First-principles data

formula & symmetry & case & functional & remark & result \\
\hline
YZnGa3 & I4mm & (100) surface, 8.3 Å film & HSE06 hybrid DFT & - & work function 4.21 eV \\
trigonal S$_6$TiZr$_2$ & P$\bar{3}$m1 & nitrogen on the sulfur site (NS) (site 2 of 3), 1 in 24 & HSE06+D3(BJ) & - & computed widest gap near the Fermi level 0.613 eV; computed gap between filled and empty levels 0.000 eV \\
Nb3MoN4 & P-6m2 & neutral Mo-on-Nb antisite (site 2 of 2), 32-atom cell, from the pure elements & MS2 & doubtful: it includes the strain energy of another functional's geometry & formation energy 2.05 eV \\
orthorhombic O$_4$SiSr$_2$ & Fddd & (001) surface, 9.7 Å film & r2SCAN+D4 & - & ionization potential 5.97 eV \\
hexagonal Ca$_3$InN$_3$ & P6$_3$/m & (0001) surface, 12.5 Å film & BLYP & doubtful: it includes the strain energy of another functional's geometry & surface energy 0.35 J/m2 \\
orthorhombic CuLa$_2$O$_4$ & - & - & DFT (PBEsol) & - & density of states within about 0.4 eV of the Fermi level 0.159 states/eV per atom \\
monoclinic ordered Sn$_{0.25}$Ge$_{0.75}$ & C2 & neutral vacant germanium site (VGe) (site 3 of 5), 36-atom cell & SCAN & - & density of states within about 0.4 eV of the Fermi level 0.199 states/eV per atom \\
monoclinic Co$_2$NiSe$_4$ & C2/m & (010) surface, 7.1 Å film & optPBE-vdW & - & work function 5.21 eV \\
rhombohedral Hf$_3$N$_4$V & R$\bar{3}$m & - & rev-vdW-DF2 & - & density of states within about 0.4 eV of the Fermi level 0.432 states/eV per atom \\
monoclinic Ag$_6$Au$_3$In$_2$ & C2/m & (001) surface, 10.1 Å film & HSE06 hybrid DFT & - & work function 4.16 eV \\
tetragonal AlPt$_3$ & I4/mcm & germanium on the platinum site (GePt) (site 1 of 2), 16.7% Ge & DFT (PBEsol) & - & density of states within about 0.4 eV of the Fermi level 0.428 states/eV per atom \\
trigonal Be$_2$MgP$_2$ & P$\bar{3}$m1 & (11$\bar{2}$0) surface, 7.3 Å film & HSEsol & - & electron affinity 3.48 eV \\